hybrid DFT (HSE06) run on Ni3Sn(PO4)4 (Pm), (010) surface, ending in 2 O over Ni2P2O4, from the bulk band edges finished: ionization energy = 9.40 eV
hybrid DFT (HSE06) run on ordered Mg₀.₂₅Cd₀.₇₅Te (#38), (100)-oriented surface, Cd₂Te₂ termination above MgCdTe₂, from the bulk band edges finished: ionization energy = 5.92 eV